Simulation summary

Compound, System, Functional, Remark, Result
O vacancy near the amorphous Al2O3/β-Ga2O3(-201) interface, "within a-Al2O3, 3.7 Å beyond interface 1, first shell of 3 Al", HISS, one site in one model; a metastable level in HSE06; a lower structure may be missing; the same calculation in HSE06 missed its lab check, ε(+2/+1) − E_VBM(β-Ga2O3) 5.13 eV
O vacancy near the amorphous SiO2/β-Ga2O3(-201) interface, "within a-SiO2, 5.7 Å beyond interface 1, first shell of 2 Si", r2SCAN, one site in one model; not converged with the cell's size; the same calculation in HSE06 missed its lab check, ε(+2/0) − E_VBM(β-Ga2O3) 0.94 eV